Relaxed structures from a DFT study of these cases:
- a 2-atom In cluster on bare C54-TiSi2(001)
- a single In adatom on bare C54-TiSi2(001)
- a 3-atom In cluster on bare C54-TiSi2(001)
- a 4-atom In cluster on bare C54-TiSi2(001)
- a 5-atom In cluster on bare C54-TiSi2(001)
- a 6-atom In cluster on bare C54-TiSi2(001)

They can include metastable forms and reference structures, such as a clean host or a free molecule. Learned potentials proposed many of the starting structures, and made any amorphous part.

A slab (In4Si64Ti32), relaxed in PBEsol with the first 48 atoms held:
100
Lattice="12.5473 0 0 -1.763 12.492 0 0 0 25" pbc="T T F"
Si 4.962 0.254 2
Ti 2.242 0.781 2
Si 12.07 1.307 2
Si 9.447 1.816 2
Ti 6.727 2.342 2
Si 4.008 2.869 2
Si 1.384 3.377 2
Ti 11.212 3.904 2
Si 8.493 4.43 2
Si 5.869 4.938 2
Ti 3.15 5.465 2
Si 0.43 5.992 2
Si 10.354 6.5 2
Ti 7.634 7.027 2
Si 4.915 7.553 2
Si 2.292 8.062 2
Ti -0.428 8.588 2
Si 9.4 9.115 2
Si 6.776 9.623 2
Ti 4.057 10.15 2
Si 1.338 10.676 2
Si -1.286 11.184 2
Ti 8.542 11.711 2
Si 5.822 12.238 2
Ti 0 0 4.127
Si 9.828 0.527 4.127
Si 7.204 1.035 4.127
Ti 4.485 1.562 4.127
Si 1.765 2.088 4.127
Si 11.689 2.596 4.127
Ti 8.97 3.123 4.127
Si 6.25 3.65 4.127
Si 3.627 4.158 4.127
Ti 0.907 4.684 4.127
Si 10.735 5.211 4.127
Si 8.111 5.719 4.127
Ti 5.392 6.246 4.127
Si 2.673 6.773 4.127
Si 0.049 7.281 4.127
Ti 9.877 7.807 4.127
Si 7.158 8.334 4.127
Si 4.534 8.842 4.127
Ti 1.814 9.369 4.127
Si -0.905 9.896 4.127
Si 9.019 10.404 4.127
Ti 6.299 10.93 4.127
Si 3.58 11.457 4.127
Si 0.956 11.965 4.127
Si 8.052 2.058 6.243
Si 6.301 7.298 6.245
Ti 4.513 12.487 6.248
Si 3.538 0.545 6.282
Si 0.931 1.056 6.314
Ti 10.757 1.544 6.268
Si 5.422 2.573 6.27
Ti 2.708 3.133 6.279
Si -0.012 3.658 6.324
Si 9.9 4.114 6.309
Ti 7.187 4.679 6.311
Si 4.479 5.211 6.26
Si 1.842 5.718 6.284
Ti 11.653 6.253 6.269
Si 8.957 6.764 6.261
Ti 3.611 7.819 6.282
Si 0.896 8.325 6.252
Si 10.789 8.835 6.268
Ti 8.082 9.363 6.269
Si 5.37 9.911 6.255
Si 2.719 10.427 6.255
Ti 0.008 10.942 6.307
Si 9.851 11.463 6.265
Si 7.226 11.957 6.253
Si 7.74 3.204 8.348
Si 6.647 6.156 8.349
Si 0.522 9.525 8.336
Si 11.211 0.183 8.383
Ti 8.497 0.734 8.384
Si 5.81 1.324 8.385
Si 3.288 1.841 8.407
Ti 5.044 3.919 8.405
Si 2.295 4.495 8.414
Si -0.462 5.032 8.43
Ti 9.355 5.448 8.398
Si 4.076 6.391 8.366
Ti 1.39 7.062 8.408
Si 11.142 7.594 8.382
Si 8.543 7.98 8.368
Ti 5.815 8.615 8.377
Si 3.109 9.222 8.355
Ti 10.286 10.129 8.377
Si 7.57 10.712 8.354
Si 4.959 11.148 8.355
Ti 2.249 11.705 8.404
Si -0.531 12.277 8.445
Ti 0.503 2.397 8.502
Si 10.289 2.766 8.463
In 2.501 0.549 10.693
In 10.825 4.093 10.723
In 3.339 3.362 10.814
In 1.024 5.196 10.763

A slab (In4Si64Ti32), relaxed in RPBE with the first 48 atoms held:
100
Lattice="12.5473 0 0 -1.763 12.492 0 0 0 25" pbc="T T F"
Si 4.962 0.254 2
Ti 2.242 0.781 2
Si 12.07 1.307 2
Si 9.447 1.816 2
Ti 6.727 2.342 2
Si 4.008 2.869 2
Si 1.384 3.377 2
Ti 11.212 3.904 2
Si 8.493 4.43 2
Si 5.869 4.938 2
Ti 3.15 5.465 2
Si 0.43 5.992 2
Si 10.354 6.5 2
Ti 7.634 7.027 2
Si 4.915 7.553 2
Si 2.292 8.062 2
Ti -0.428 8.588 2
Si 9.4 9.115 2
Si 6.776 9.623 2
Ti 4.057 10.15 2
Si 1.338 10.676 2
Si -1.286 11.184 2
Ti 8.542 11.711 2
Si 5.822 12.238 2
Ti 0 0 4.127
Si 9.828 0.527 4.127
Si 7.204 1.035 4.127
Ti 4.485 1.562 4.127
Si 1.765 2.088 4.127
Si 11.689 2.596 4.127
Ti 8.97 3.123 4.127
Si 6.25 3.65 4.127
Si 3.627 4.158 4.127
Ti 0.907 4.684 4.127
Si 10.735 5.211 4.127
Si 8.111 5.719 4.127
Ti 5.392 6.246 4.127
Si 2.673 6.773 4.127
Si 0.049 7.281 4.127
Ti 9.877 7.807 4.127
Si 7.158 8.334 4.127
Si 4.534 8.842 4.127
Ti 1.814 9.369 4.127
Si -0.905 9.896 4.127
Si 9.019 10.404 4.127
Ti 6.299 10.93 4.127
Si 3.58 11.457 4.127
Si 0.956 11.965 4.127
Si 3.529 0.555 6.32
Si 8.045 2.073 6.316
Si 5.409 2.559 6.332
Si 9.899 4.168 6.345
Ti 7.165 4.688 6.324
Si 4.474 5.213 6.303
Si 1.837 5.715 6.309
Ti 11.662 6.254 6.292
Si 8.933 6.803 6.321
Si 6.306 7.301 6.301
Ti 3.6 7.827 6.319
Si 0.876 8.351 6.301
Si 10.826 8.815 6.306
Ti 8.078 9.366 6.274
Si 5.363 9.931 6.321
Si 2.746 10.431 6.288
Ti 0.027 10.921 6.271
Si 9.855 11.427 6.303
Si 7.254 11.932 6.342
Ti 4.514 12.488 6.278
Si 0.935 1.022 6.35
Ti 10.771 1.55 6.394
Ti 2.693 3.13 6.363
Si -0.042 3.674 6.362
Si 7.623 3.253 8.441
Si 6.676 6.126 8.444
Si 4.134 6.409 8.44
Ti 1.477 7.101 8.45
Si 11.191 7.535 8.446
Si 3.118 9.275 8.419
Si 0.534 9.602 8.427
Si 11.302 0.052 8.502
Ti 8.514 0.723 8.523
Si 5.82 1.23 8.486
Si 3.133 1.778 8.533
Ti 0.291 2.295 8.543
Ti 4.976 3.881 8.481
Si 2.335 4.561 8.534
Si -0.287 5.08 8.508
Ti 9.355 5.525 8.497
Si 8.485 8.149 8.505
Ti 5.787 8.621 8.477
Ti 10.37 10.082 8.483
Si 7.665 10.596 8.501
Si 4.946 11.222 8.476
Ti 2.242 11.735 8.485
Si -0.437 12.202 8.455
Si 10.096 2.976 8.567
In 10.427 1.273 10.869
In 2.04 3.14 10.89
In 11.127 4.399 10.873
In -0.108 2.368 12.859

A slab (In4Si64Ti32), relaxed in PBEsol with the first 48 atoms held:
100
Lattice="12.5473 0 0 -1.763 12.492 0 0 0 25" pbc="T T F"
Si 4.962 0.254 2
Ti 2.242 0.781 2
Si 12.07 1.307 2
Si 9.447 1.816 2
Ti 6.727 2.342 2
Si 4.008 2.869 2
Si 1.384 3.377 2
Ti 11.212 3.904 2
Si 8.493 4.43 2
Si 5.869 4.938 2
Ti 3.15 5.465 2
Si 0.43 5.992 2
Si 10.354 6.5 2
Ti 7.634 7.027 2
Si 4.915 7.553 2
Si 2.292 8.062 2
Ti -0.428 8.588 2
Si 9.4 9.115 2
Si 6.776 9.623 2
Ti 4.057 10.15 2
Si 1.338 10.676 2
Si -1.286 11.184 2
Ti 8.542 11.711 2
Si 5.822 12.238 2
Ti 0 0 4.127
Si 9.828 0.527 4.127
Si 7.204 1.035 4.127
Ti 4.485 1.562 4.127
Si 1.765 2.088 4.127
Si 11.689 2.596 4.127
Ti 8.97 3.123 4.127
Si 6.25 3.65 4.127
Si 3.627 4.158 4.127
Ti 0.907 4.684 4.127
Si 10.735 5.211 4.127
Si 8.111 5.719 4.127
Ti 5.392 6.246 4.127
Si 2.673 6.773 4.127
Si 0.049 7.281 4.127
Ti 9.877 7.807 4.127
Si 7.158 8.334 4.127
Si 4.534 8.842 4.127
Ti 1.814 9.369 4.127
Si -0.905 9.896 4.127
Si 9.019 10.404 4.127
Ti 6.299 10.93 4.127
Si 3.58 11.457 4.127
Si 0.956 11.965 4.127
Si 0.891 8.339 6.25
Ti 8.077 9.37 6.235
Si 2.728 10.437 6.242
Ti 0.028 10.917 6.246
Ti 4.51 12.488 6.234
Si 3.537 0.554 6.274
Si 0.923 1.028 6.296
Ti 10.772 1.544 6.346
Si 8.058 2.062 6.266
Si 5.397 2.556 6.295
Ti 2.7 3.135 6.331
Si -0.035 3.669 6.308
Si 9.886 4.18 6.292
Ti 7.164 4.692 6.295
Si 4.492 5.21 6.262
Si 1.826 5.717 6.258
Ti -0.882 6.257 6.263
Si 8.944 6.802 6.278
Si 6.29 7.315 6.256
Ti 3.6 7.831 6.285
Si 10.818 8.823 6.257
Si 5.369 9.936 6.28
Si 9.867 11.423 6.255
Si 7.245 11.935 6.3
Si 3.123 9.287 8.334
Si 0.54 9.557 8.339
Si 11.279 0.039 8.422
Ti 8.499 0.726 8.439
Si 5.807 1.206 8.416
Si 3.092 1.752 8.45
Ti 0.23 2.269 8.434
Si 10.066 2.964 8.444
Si 7.596 3.221 8.356
Ti 4.956 3.876 8.395
Si -0.219 5.048 8.409
Ti 9.366 5.518 8.408
Si 6.698 6.155 8.36
Si 4.158 6.422 8.359
Ti 1.477 7.088 8.351
Si 11.162 7.562 8.362
Si 8.505 8.144 8.419
Ti 5.807 8.637 8.393
Ti 10.378 10.094 8.391
Si 7.68 10.616 8.416
Si 4.927 11.238 8.403
Ti 2.223 11.729 8.393
Si -0.459 12.232 8.366
Si 2.384 4.614 8.463
In 11.132 4.309 10.641
In 10.383 1.303 10.684
In 1.946 3.135 10.657
In -0.118 2.29 12.47

A slab (In5Si64Ti32), relaxed in r2SCAN+rVV10 with the first 48 atoms held:
101
Lattice="12.5473 0 0 -1.763 12.492 0 0 0 25" pbc="T T F"
Si 4.962 0.254 2
Ti 2.242 0.781 2
Si 12.07 1.307 2
Si 9.447 1.816 2
Ti 6.727 2.342 2
Si 4.008 2.869 2
Si 1.384 3.377 2
Ti 11.212 3.904 2
Si 8.493 4.43 2
Si 5.869 4.938 2
Ti 3.15 5.465 2
Si 0.43 5.992 2
Si 10.354 6.5 2
Ti 7.634 7.027 2
Si 4.915 7.553 2
Si 2.292 8.062 2
Ti -0.428 8.588 2
Si 9.4 9.115 2
Si 6.776 9.623 2
Ti 4.057 10.15 2
Si 1.338 10.676 2
Si -1.286 11.184 2
Ti 8.542 11.711 2
Si 5.822 12.238 2
Ti 0 0 4.127
Si 9.828 0.527 4.127
Si 7.204 1.035 4.127
Ti 4.485 1.562 4.127
Si 1.765 2.088 4.127
Si 11.689 2.596 4.127
Ti 8.97 3.123 4.127
Si 6.25 3.65 4.127
Si 3.627 4.158 4.127
Ti 0.907 4.684 4.127
Si 10.735 5.211 4.127
Si 8.111 5.719 4.127
Ti 5.392 6.246 4.127
Si 2.673 6.773 4.127
Si 0.049 7.281 4.127
Ti 9.877 7.807 4.127
Si 7.158 8.334 4.127
Si 4.534 8.842 4.127
Ti 1.814 9.369 4.127
Si -0.905 9.896 4.127
Si 9.019 10.404 4.127
Ti 6.299 10.93 4.127
Si 3.58 11.457 4.127
Si 0.956 11.965 4.127
Si 8.065 2.079 6.237
Si 9.881 4.173 6.234
Si 8.929 6.793 6.24
Si 9.876 11.407 6.243
Ti 6.283 0.005 6.265
Si 3.553 0.538 6.323
Si 0.937 0.998 6.306
Ti 10.768 1.546 6.334
Si 5.42 2.57 6.324
Ti 2.694 3.122 6.282
Si -0.023 3.679 6.317
Ti 7.175 4.699 6.319
Si 4.46 5.249 6.331
Si 1.847 5.704 6.306
Ti 11.661 6.237 6.266
Si 6.302 7.311 6.296
Ti 3.597 7.83 6.277
Si 0.892 8.314 6.271
Si 10.815 8.808 6.255
Ti 8.091 9.365 6.256
Si 5.357 9.922 6.271
Si 2.734 10.42 6.284
Ti 0.028 10.906 6.291
Si 7.232 11.94 6.258
Si 7.715 3.199 8.345
Si 11.308 0.003 8.37
Ti 8.639 0.793 8.359
Si 3.182 1.857 8.425
Ti 0.366 2.299 8.397
Si 10.254 3.092 8.361
Ti 5.042 3.941 8.441
Si 2.21 4.404 8.418
Ti 9.351 5.48 8.355
Si 6.697 6.16 8.445
Si 11.138 7.539 8.364
Si 8.525 7.985 8.352
Ti 5.836 8.674 8.44
Si 3.115 9.194 8.385
Si 0.517 9.512 8.369
Ti 10.319 10.058 8.385
Si 7.632 10.725 8.383
Si 5.056 11.225 8.383
Si 5.931 1.259 8.505
Si -0.507 4.968 8.514
Si 4.012 6.598 8.476
Ti 1.321 7.008 8.455
Ti 2.264 11.715 8.471
Si -0.498 12.186 8.487
In 1.921 0.941 10.765
In 4.688 1.972 10.813
In 0.683 4.035 10.829
In 3.417 4.99 10.845
In 5.511 6.973 10.853

A slab (In5Si64Ti32), relaxed in r2SCAN+rVV10 with the first 48 atoms held:
101
Lattice="12.5473 0 0 -1.763 12.492 0 0 0 25" pbc="T T F"
Si 4.962 0.254 2
Ti 2.242 0.781 2
Si 12.07 1.307 2
Si 9.447 1.816 2
Ti 6.727 2.342 2
Si 4.008 2.869 2
Si 1.384 3.377 2
Ti 11.212 3.904 2
Si 8.493 4.43 2
Si 5.869 4.938 2
Ti 3.15 5.465 2
Si 0.43 5.992 2
Si 10.354 6.5 2
Ti 7.634 7.027 2
Si 4.915 7.553 2
Si 2.292 8.062 2
Ti -0.428 8.588 2
Si 9.4 9.115 2
Si 6.776 9.623 2
Ti 4.057 10.15 2
Si 1.338 10.676 2
Si -1.286 11.184 2
Ti 8.542 11.711 2
Si 5.822 12.238 2
Ti 0 0 4.127
Si 9.828 0.527 4.127
Si 7.204 1.035 4.127
Ti 4.485 1.562 4.127
Si 1.765 2.088 4.127
Si 11.689 2.596 4.127
Ti 8.97 3.123 4.127
Si 6.25 3.65 4.127
Si 3.627 4.158 4.127
Ti 0.907 4.684 4.127
Si 10.735 5.211 4.127
Si 8.111 5.719 4.127
Ti 5.392 6.246 4.127
Si 2.673 6.773 4.127
Si 0.049 7.281 4.127
Ti 9.877 7.807 4.127
Si 7.158 8.334 4.127
Si 4.534 8.842 4.127
Ti 1.814 9.369 4.127
Si -0.905 9.896 4.127
Si 9.019 10.404 4.127
Ti 6.299 10.93 4.127
Si 3.58 11.457 4.127
Si 0.956 11.965 4.127
Ti 6.267 0.002 6.234
Ti 2.71 3.127 6.224
Si 4.496 5.168 6.249
Si 6.301 7.296 6.244
Si 3.543 0.562 6.296
Si 0.946 1.047 6.267
Ti 10.766 1.565 6.308
Si 8.065 2.035 6.267
Si 5.437 2.55 6.281
Si -0.029 3.67 6.264
Si 9.88 4.182 6.267
Ti 7.184 4.671 6.332
Si 1.848 5.678 6.287
Ti -0.875 6.239 6.277
Si 8.93 6.808 6.318
Ti 3.6 7.796 6.312
Si 0.878 8.344 6.289
Si 10.826 8.82 6.311
Ti 8.08 9.368 6.27
Si 5.348 9.939 6.273
Si 2.712 10.45 6.261
Ti 0.027 10.946 6.331
Si 9.851 11.442 6.308
Si 7.249 11.923 6.315
Si 11.358 0.227 8.419
Si 5.867 1.239 8.425
Si 3.105 1.908 8.41
Ti 0.45 2.392 8.393
Si 10.268 3.022 8.358
Si 7.709 3.168 8.383
Ti 5.012 3.845 8.391
Si 2.32 4.338 8.435
Si -0.288 4.925 8.368
Ti 9.332 5.453 8.442
Si 6.626 6.17 8.364
Si 4.106 6.27 8.369
Ti 1.484 7.028 8.395
Si 11.202 7.466 8.446
Ti 5.684 8.579 8.371
Si 3.082 9.304 8.356
Si 4.933 11.242 8.411
Ti 8.593 0.74 8.463
Si 8.423 8.1 8.46
Si 0.609 9.567 8.466
Ti 10.356 10.108 8.474
Si 7.472 10.544 8.471
Ti 2.246 11.777 8.456
Si -0.438 12.41 8.45
In 8.268 11.956 10.723
In 9.619 7.301 10.795
In 0.07 8.111 10.8
In 0.486 11.195 10.845
In 10.398 10.138 11.431

A slab (In5Si64Ti32), relaxed in r2SCAN+rVV10 with the first 48 atoms held:
101
Lattice="12.5473 0 0 -1.763 12.492 0 0 0 25" pbc="T T F"
Si 4.962 0.254 2
Ti 2.242 0.781 2
Si 12.07 1.307 2
Si 9.447 1.816 2
Ti 6.727 2.342 2
Si 4.008 2.869 2
Si 1.384 3.377 2
Ti 11.212 3.904 2
Si 8.493 4.43 2
Si 5.869 4.938 2
Ti 3.15 5.465 2
Si 0.43 5.992 2
Si 10.354 6.5 2
Ti 7.634 7.027 2
Si 4.915 7.553 2
Si 2.292 8.062 2
Ti -0.428 8.588 2
Si 9.4 9.115 2
Si 6.776 9.623 2
Ti 4.057 10.15 2
Si 1.338 10.676 2
Si -1.286 11.184 2
Ti 8.542 11.711 2
Si 5.822 12.238 2
Ti 0 0 4.127
Si 9.828 0.527 4.127
Si 7.204 1.035 4.127
Ti 4.485 1.562 4.127
Si 1.765 2.088 4.127
Si 11.689 2.596 4.127
Ti 8.97 3.123 4.127
Si 6.25 3.65 4.127
Si 3.627 4.158 4.127
Ti 0.907 4.684 4.127
Si 10.735 5.211 4.127
Si 8.111 5.719 4.127
Ti 5.392 6.246 4.127
Si 2.673 6.773 4.127
Si 0.049 7.281 4.127
Ti 9.877 7.807 4.127
Si 7.158 8.334 4.127
Si 4.534 8.842 4.127
Ti 1.814 9.369 4.127
Si -0.905 9.896 4.127
Si 9.019 10.404 4.127
Ti 6.299 10.93 4.127
Si 3.58 11.457 4.127
Si 0.956 11.965 4.127
Si 9.865 4.203 6.249
Ti 11.646 6.231 6.217
Si 6.295 7.34 6.249
Ti 8.104 9.361 6.221
Si 9.892 11.396 6.243
Ti 6.278 0.022 6.301
Si 3.552 0.554 6.317
Si 0.933 1.017 6.293
Ti 10.76 1.561 6.331
Si 8.062 2.093 6.259
Si 5.435 2.604 6.278
Ti 2.689 3.132 6.251
Si -0.034 3.68 6.284
Ti 7.181 4.715 6.306
Si 4.469 5.207 6.253
Si 1.845 5.679 6.265
Si 8.918 6.825 6.282
Ti 3.576 7.818 6.313
Si 0.882 8.296 6.269
Si 10.822 8.783 6.288
Si 5.335 9.916 6.293
Si 2.75 10.437 6.319
Si 7.247 11.898 6.293
Ti 0.033 10.891 6.368
Si 11.267 0.014 8.346
Si 6.681 6.212 8.343
Si 4.117 6.38 8.333
Ti 8.693 0.802 8.392
Si 5.976 1.457 8.432
Si 3.23 1.977 8.439
Ti 0.357 2.353 8.403
Si 10.259 3.12 8.369
Si 7.748 3.245 8.38
Ti 5.054 3.976 8.393
Si 2.16 4.394 8.382
Si -0.486 5.005 8.419
Ti 9.342 5.534 8.396
Ti 1.371 6.928 8.383
Si 11.214 7.377 8.443
Si 8.466 8.157 8.435
Ti 5.748 8.617 8.443
Si 2.856 9.174 8.421
Ti 10.35 10.08 8.41
Si 7.64 10.54 8.434
Si 5.197 11.237 8.446
Si -0.552 12.332 8.435
Si 0.288 9.222 8.523
Ti 2.487 11.908 8.46
In 3.933 10.087 10.677
In 0.752 10.803 10.652
In 7.051 0.239 10.842
In 1.83 1.261 10.768
In 4.707 2.097 10.79

A slab (In5Si64Ti32), relaxed in r2SCAN+rVV10 with the first 48 atoms held:
101
Lattice="12.5473 0 0 -1.763 12.492 0 0 0 25" pbc="T T F"
Si 4.962 0.254 2
Ti 2.242 0.781 2
Si 12.07 1.307 2
Si 9.447 1.816 2
Ti 6.727 2.342 2
Si 4.008 2.869 2
Si 1.384 3.377 2
Ti 11.212 3.904 2
Si 8.493 4.43 2
Si 5.869 4.938 2
Ti 3.15 5.465 2
Si 0.43 5.992 2
Si 10.354 6.5 2
Ti 7.634 7.027 2
Si 4.915 7.553 2
Si 2.292 8.062 2
Ti -0.428 8.588 2
Si 9.4 9.115 2
Si 6.776 9.623 2
Ti 4.057 10.15 2
Si 1.338 10.676 2
Si -1.286 11.184 2
Ti 8.542 11.711 2
Si 5.822 12.238 2
Ti 0 0 4.127
Si 9.828 0.527 4.127
Si 7.204 1.035 4.127
Ti 4.485 1.562 4.127
Si 1.765 2.088 4.127
Si 11.689 2.596 4.127
Ti 8.97 3.123 4.127
Si 6.25 3.65 4.127
Si 3.627 4.158 4.127
Ti 0.907 4.684 4.127
Si 10.735 5.211 4.127
Si 8.111 5.719 4.127
Ti 5.392 6.246 4.127
Si 2.673 6.773 4.127
Si 0.049 7.281 4.127
Ti 9.877 7.807 4.127
Si 7.158 8.334 4.127
Si 4.534 8.842 4.127
Ti 1.814 9.369 4.127
Si -0.905 9.896 4.127
Si 9.019 10.404 4.127
Ti 6.299 10.93 4.127
Si 3.58 11.457 4.127
Si 0.956 11.965 4.127
Si 8.077 2.043 6.228
Ti 11.642 6.255 6.237
Si 6.303 7.323 6.246
Ti 8.09 9.363 6.223
Si 9.87 11.405 6.241
Ti 4.521 12.488 6.24
Si 3.528 0.564 6.314
Si 0.925 1.038 6.287
Ti 10.765 1.532 6.32
Si 5.423 2.542 6.306
Ti 2.703 3.127 6.282
Si -0.042 3.702 6.324
Si 9.884 4.17 6.291
Ti 7.181 4.69 6.333
Si 4.481 5.216 6.299
Si 1.87 5.697 6.301
Si 8.934 6.805 6.286
Ti 3.603 7.827 6.342
Si 0.894 8.311 6.258
Si 10.821 8.809 6.264
Si 5.353 9.939 6.263
Si 2.717 10.462 6.263
Ti 0.018 10.92 6.32
Si 7.245 11.909 6.267
Si 7.692 3.098 8.336
Si 9.49 12.486 8.348
Ti 8.613 0.728 8.363
Si 3.168 1.898 8.436
Ti 0.317 2.312 8.415
Si 10.181 2.971 8.425
Ti 5.058 3.898 8.378
Ti 9.353 5.494 8.415
Si 6.665 6.253 8.366
Ti 1.485 7.053 8.423
Si 11.18 7.533 8.376
Si 8.476 8.136 8.421
Ti 5.777 8.656 8.38
Si 3.102 9.346 8.362
Si 0.543 9.461 8.351
Ti 10.349 10.066 8.39
Si 7.655 10.586 8.409
Si 5.013 11.236 8.384
Si -0.561 12.292 8.441
Si 5.935 1.191 8.495
Si 2.18 4.379 8.461
Si -0.34 5.143 8.457
Si 4.181 6.394 8.518
Ti 2.206 11.759 8.466
In 10.861 4.387 10.729
In 2.112 0.681 10.763
In 4.741 2.075 10.807
In 3.565 5.16 10.824
In 1.141 3.55 10.972

A slab (In5Si64Ti32), relaxed in r2SCAN+rVV10 with the first 48 atoms held:
101
Lattice="12.5473 0 0 -1.763 12.492 0 0 0 25" pbc="T T F"
Si 4.962 0.254 2
Ti 2.242 0.781 2
Si 12.07 1.307 2
Si 9.447 1.816 2
Ti 6.727 2.342 2
Si 4.008 2.869 2
Si 1.384 3.377 2
Ti 11.212 3.904 2
Si 8.493 4.43 2
Si 5.869 4.938 2
Ti 3.15 5.465 2
Si 0.43 5.992 2
Si 10.354 6.5 2
Ti 7.634 7.027 2
Si 4.915 7.553 2
Si 2.292 8.062 2
Ti -0.428 8.588 2
Si 9.4 9.115 2
Si 6.776 9.623 2
Ti 4.057 10.15 2
Si 1.338 10.676 2
Si -1.286 11.184 2
Ti 8.542 11.711 2
Si 5.822 12.238 2
Ti 0 0 4.127
Si 9.828 0.527 4.127
Si 7.204 1.035 4.127
Ti 4.485 1.562 4.127
Si 1.765 2.088 4.127
Si 11.689 2.596 4.127
Ti 8.97 3.123 4.127
Si 6.25 3.65 4.127
Si 3.627 4.158 4.127
Ti 0.907 4.684 4.127
Si 10.735 5.211 4.127
Si 8.111 5.719 4.127
Ti 5.392 6.246 4.127
Si 2.673 6.773 4.127
Si 0.049 7.281 4.127
Ti 9.877 7.807 4.127
Si 7.158 8.334 4.127
Si 4.534 8.842 4.127
Ti 1.814 9.369 4.127
Si -0.905 9.896 4.127
Si 9.019 10.404 4.127
Ti 6.299 10.93 4.127
Si 3.58 11.457 4.127
Si 0.956 11.965 4.127
Ti 11.641 6.253 6.23
Ti 8.106 9.387 6.217
Si 9.888 11.411 6.242
Ti 4.505 12.49 6.247
Si 3.545 0.527 6.287
Si 0.913 1.031 6.26
Ti 10.741 1.554 6.323
Si 8.035 2.111 6.262
Si 5.412 2.576 6.328
Ti 2.692 3.107 6.319
Si -0.059 3.712 6.289
Si 9.861 4.213 6.257
Si 4.455 5.18 6.317
Si 1.865 5.707 6.301
Si 8.93 6.826 6.299
Si 6.312 7.326 6.253
Ti 3.625 7.801 6.33
Si 0.901 8.286 6.255
Si 10.833 8.794 6.283
Si 5.361 9.943 6.258
Si 2.727 10.422 6.259
Ti 0.015 10.913 6.301
Si 7.239 11.921 6.27
Ti 7.178 4.719 6.355
Ti 8.661 0.796 8.349
Si 10.188 3.06 8.348
Si 0.537 9.447 8.35
Si 11.272 0.008 8.36
Si 5.973 1.237 8.447
Ti 0.276 2.333 8.399
Si 7.659 3.222 8.431
Si -0.464 5.049 8.435
Ti 9.362 5.507 8.438
Si 4.382 6.421 8.427
Ti 1.426 7.022 8.445
Si 11.243 7.453 8.444
Si 8.537 8.251 8.446
Ti 5.84 8.697 8.367
Si 3.085 9.26 8.351
Ti 10.41 10.089 8.395
Si 7.698 10.627 8.414
Si 5.096 11.242 8.37
Ti 2.239 11.7 8.417
Si -0.53 12.364 8.373
Si 2.95 1.664 8.451
Ti 4.715 3.734 8.498
Si 1.985 4.39 8.451
Si 6.914 6.387 8.47
In 6.75 4.706 10.583
In 3.033 5.717 10.632
In 4.471 1.109 10.662
In 1.921 2.856 10.875
In 4.592 3.663 12.21

A slab (In5Si64Ti32), relaxed in RPBE with the first 48 atoms held:
101
Lattice="12.5473 0 0 -1.763 12.492 0 0 0 25" pbc="T T F"
Si 4.962 0.254 2
Ti 2.242 0.781 2
Si 12.07 1.307 2
Si 9.447 1.816 2
Ti 6.727 2.342 2
Si 4.008 2.869 2
Si 1.384 3.377 2
Ti 11.212 3.904 2
Si 8.493 4.43 2
Si 5.869 4.938 2
Ti 3.15 5.465 2
Si 0.43 5.992 2
Si 10.354 6.5 2
Ti 7.634 7.027 2
Si 4.915 7.553 2
Si 2.292 8.062 2
Ti -0.428 8.588 2
Si 9.4 9.115 2
Si 6.776 9.623 2
Ti 4.057 10.15 2
Si 1.338 10.676 2
Si -1.286 11.184 2
Ti 8.542 11.711 2
Si 5.822 12.238 2
Ti 0 0 4.127
Si 9.828 0.527 4.127
Si 7.204 1.035 4.127
Ti 4.485 1.562 4.127
Si 1.765 2.088 4.127
Si 11.689 2.596 4.127
Ti 8.97 3.123 4.127
Si 6.25 3.65 4.127
Si 3.627 4.158 4.127
Ti 0.907 4.684 4.127
Si 10.735 5.211 4.127
Si 8.111 5.719 4.127
Ti 5.392 6.246 4.127
Si 2.673 6.773 4.127
Si 0.049 7.281 4.127
Ti 9.877 7.807 4.127
Si 7.158 8.334 4.127
Si 4.534 8.842 4.127
Ti 1.814 9.369 4.127
Si -0.905 9.896 4.127
Si 9.019 10.404 4.127
Ti 6.299 10.93 4.127
Si 3.58 11.457 4.127
Si 0.956 11.965 4.127
Ti 6.281 0.011 6.333
Ti 10.765 1.558 6.345
Si 8.047 2.093 6.294
Si 5.428 2.583 6.347
Ti 2.684 3.127 6.312
Si -0.031 3.666 6.322
Si 9.882 4.18 6.286
Ti 7.179 4.704 6.323
Si 4.46 5.21 6.305
Si 1.839 5.706 6.317
Ti 11.655 6.236 6.27
Si 8.93 6.801 6.305
Si 6.308 7.317 6.299
Ti 3.59 7.816 6.324
Si 0.866 8.337 6.331
Si 10.824 8.81 6.31
Ti 8.096 9.363 6.273
Si 5.344 9.922 6.342
Ti 0.032 10.913 6.326
Si 9.87 11.413 6.284
Si 7.247 11.926 6.315
Si 3.549 0.547 6.353
Si 0.939 0.996 6.35
Si 2.754 10.413 6.355
Si 11.316 0.06 8.411
Si 10.243 3.052 8.421
Si 7.683 3.266 8.429
Si 6.688 6.145 8.426
Si 4.087 6.429 8.422
Si 11.209 7.501 8.446
Ti 8.666 0.805 8.464
Si 5.927 1.356 8.547
Ti 0.368 2.337 8.489
Ti 5.002 3.956 8.498
Si 2.153 4.442 8.457
Si -0.479 4.958 8.48
Ti 9.37 5.501 8.468
Ti 1.327 6.986 8.503
Si 8.538 8.066 8.45
Ti 5.813 8.612 8.523
Si 3.037 9.116 8.524
Si 0.482 9.576 8.526
Ti 10.333 10.083 8.487
Si 7.622 10.664 8.46
Si 5.093 11.252 8.548
Ti 2.342 11.796 8.54
Si -0.429 12.178 8.533
Si 3.147 1.938 8.566
In 1.742 0.986 10.943
In 4.126 9.922 10.906
In 4.646 1.991 10.981
In 7.168 0.197 11.087
In 1.001 10.415 11.259
